First-principles data

tetragonal AlCl4F4Rb2Sc (space group I4/mmm); r2SCAN+rVV10 (remark: doubtful: it includes the strain energy of another functional's geometry); E_mix (ref. RbScF2Cl2 and RbAlF2Cl2, both P4/mmm): -14.47 meV atom⁻¹